Computed values

crystal	symmetry	method	result
trigonal FrAg₃O₂	P3̄m1	r2SCAN + spin-orbit coupling	valence-band spin splitting 0.00 meV; α (VB spin splitting) 0.00 eV Å; CB spin splitting 0.00 meV; spin-splitting coefficient α for conduction electrons 0.00 eV Å
trigonal KBiHgBr₆	P312	r2SCAN + spin-orbit coupling	valence-band spin splitting 45 meV; α (VB spin splitting) 0.21 eV Å; CB spin splitting 320 meV
monoclinic Rb₂HfBr₄Cl₂	C2/m	r2SCAN + spin-orbit coupling	valence-band spin splitting 0.00 meV; α (VB spin splitting) 0.00 eV Å; Δ_SO (conduction band) 0.29 eV; CB spin splitting 0.00 meV; spin-splitting coefficient α for conduction electrons 0.00 eV Å
triclinic C₁₂H₁₇PS	P1	r2SCAN + spin-orbit coupling	valence-band spin splitting 5 meV; CB spin splitting 0.00 meV